DFT results

compound  space group  system  method  theoretical electronic band gap [eV]  measured
Y2CuAgSe4  Cm  -  evGW@r2SCAN  2.53  -
Cd2SeS  P-4m2  -  GW (G0W0 from PBEsol)  1.46  -
InGaSTe2  Cc  -1.5% biaxial strain parallel to (001)  DFT-HSE06  2.09  -
ScAs3Se4Te2  Cm  -  DFT-r2SCAN  0.56  -
Ru2Rh3Al5  P4/mmm  -  DFT-HSE06  0.00  -
Ta3Ge4Si2  C222  -  vdW-DF3-opt1  0.00  -
TiCu7  Fm-3m  keeping the TiIr7 lattice  DFT-HSE06  0.00  -
ZrIBr2  Ama2  -  sX-LDA  0.00  -
YGa  Cmcm  -  HSE03  0.00  -
ordered Ga0.5Al0.5N  P-4m2  +0.8% biaxial strain parallel to (001)  r2SCANh  3.94  -
CdAs2  I4122  -  TASK  0.97  band gap = 1.0 eV (tetragonal)
PbSn2ZnS4  Cm  +1.5% biaxial strain parallel to (100)  DFT-HSE06  1.78  -
TaV2N  C2/m  -  DFT-HSE06  0.00  -
ordered AlSb0.6As0.4  Cm  +0.75% biaxial strain parallel to (001)  DFT-r2SCAN  1.41  -
KTlH2F4  I422  -  DFT (LDA)  4.11  -
RbCdP  P6_3/mmc  keeping the KCdP lattice  B3LYP  1.40  -